Calculations on Na4NiFe3O8 in C2/m with r2SCAN yield a formation energy per atom of -1.65 eV per atom.